Computed values

TiWN2 (P4/mmm) by r2SCAN -> shear modulus 129 GPa, Young's modulus 343 GPa
cubic Ti<sub>2</sub>Ta<sub>5</sub>Mn (Pn-3m), double counting: fixed, bands: r2scan, kelvin: 600 by r2SCAN+DMFT at 600 K with a fixed double counting -> magnetic ions' share of the states at the poorer edge of the gap by DMFT, taken as 0 if there is no gap or a wide band sets it 0.00 %
rhombohedral yttrium orthoscandate (YScO<sub>3</sub>) (R-3) by r2SCAN -> bulk modulus 165 GPa
triclinic TiSbTe<sub>4</sub> (P1) by r2SCAN+rVV10 -> formation energy -0.46 eV/atom
CrIr2Ag (P4/mmm) by r2SCAN -> volume 14.5 Å³/atom
trigonal TaSiN<sub>2</sub>H(0001) surface (P3m1) by r2SCAN+rVV10 (remark: may be polar) -> surface energy 0.28 J/m2
V2O5 (Pnma) by G0W0@r2SCAN -> theoretical excess of the least direct gap over the band gap by G0W0, before the exciton 0.15 eV
hexagonal FeCo<sub>4</sub>Pt (P-6) by r2SCAN -> largest atomic moment 2.99 μB, magnetisation 1.72 T, size of the spin polarisation at Fermi level 66 %, lead of parallel spins over the best other order 138 meV per magnetic atom
Sc6AgGaC2 (Fm-3m) by PBEsol -> density 4.42 g/cm³, energy above competing phases 39 meV/atom, states at Fermi level 1.21 per eV per atom
orthorhombic SrNi<sub>4</sub>BeSi<sub>3</sub> (Cmcm) by r2SCAN -> shear modulus 57 GPa, Young's modulus 151 GPa
RbLiCl2 (C2/c) by PBE0 -> magnetic moment 0.00 μB/atom
hexagonal FeGaRh<sub>2</sub>O<sub>6</sub> (P-6m2) by r2SCAN+U -> bulk modulus 221 GPa
triclinic Cu<sub>6</sub>ZnSn (P-1) by r2SCAN -> volume 14.2 Å³/atom
orthorhombic Cd<sub>2</sub>Ga<sub>3</sub>P<sub>3</sub>Se<sub>2</sub> (Imm2), no spin by r2SCAN+rVV10 -> density 4.96 g/cm³, cohesive energy 3.33 eV/atom
tetragonal ScSb<sub>2</sub> (P4/nmm) by r2SCAN+rVV10 -> formation energy -0.60 eV/atom
orthorhombic Ga<sub>2</sub>SbAs(120) surface (Pna2<sub>1</sub>) by r2SCAN+rVV10 -> surface energy 0.65 J/m2
monoclinic LiMnF<sub>4</sub> (C2/m) by the RPA on a reaction (on r2SCAN's orbitals, with some energies from r2SCAN+U) (remark: from its rivals) -> mean voltage with Li down to 1.5 V by the RPA 2.71 V
ScCsFr₂F₆ (Fm3̄m, #225) by r2SCAN -> bulk modulus 33 GPa
CoSbF6 (P-1) by r2SCAN+U+rVV10 -> largest atomic moment 2.63 μB, magnetisation 0.00 T, lead of parallel spins over the best other order -8 meV per magnetic atom
Bi2Cu2Se5 (P-3m1) by r2SCAN+rVV10 -> volume 25.4 Å³/atom
tetragonal zinc orthogermanate (Zn<sub>2</sub>GeO<sub>4</sub>) (I-42d) by r2SCAN+U -> formation energy -1.82 eV/atom
rhombohedral PtIn<sub>2</sub>Te<sub>5</sub> (R3m) by r2SCAN+rVV10 -> density 7.32 g/cm³, energy above competing phases 62 meV/atom, cohesive energy 3.35 eV/atom, states at Fermi level 0.15 per eV per atom
RbLi(NO₃)₂ (No. 7) by r2SCAN -> bulk modulus 16 GPa
tetragonal Mn<sub>2</sub>Ga<sub>6</sub>P (I4/mcm), no spin by r2SCAN -> density 6.36 g/cm³, cohesive energy 2.89 eV/atom, states at Fermi level 0.451 per eV per atom
monoclinic NbPdS<sub>3</sub> (C2/m) by r2SCAN+rVV10 -> volume 19.9 Å³/atom
Sc3Si4Bi3 (Pmmm) by r2SCAN+rVV10 -> magnetic moment 0.00 μB/atom
tetragonal VZnC (I4/mmm) by r2SCAN -> density 5.94 g/cm³, energy above competing phases 198 meV/atom, cohesive energy 4.79 eV/atom, states at Fermi level 0.23 per eV per atom
triclinic Sc<sub>4</sub>B<sub>3</sub>Bi (P-1) by r2SCAN (remark: the magnetic order is undecided) -> largest atomic moment 0.16 μB, magnetisation 0.00 T, size of the spin polarisation at Fermi level 0.00 %
hexagonal CaCuAs (P-6m2) by r2SCAN -> formation energy -0.91 eV/atom
trigonal V<sub>3</sub>MnFe<sub>2</sub> (P-3m1) by r2SCAN -> volume 13.1 Å³/atom
monoclinic Hf<sub>5</sub>B<sub>2</sub> (C2/m), compare: mixture by BEEF-vdW -> formation energy in BEEF-vdW -0.414 eV per atom, spread of the formation energy over BEEF-vdW's ensemble 0.051 eV per atom, spread of the energy above the mixture of its competing phases 9 meV per atom, share of the ensemble in which it lies below the mixture of its competing phases 1 %
monoclinic Hf<sub>4</sub>PtSi<sub>5</sub> (C2/m) by r2SCAN -> formation energy -0.73 eV/atom